Computed values

Calculations on SbAsN2O2 (space group P1) with optB86b-vdW yield an excess enthalpy over a mechanical mixture of Cc SbNO and Cc AsNO of -9.812 meV/atom.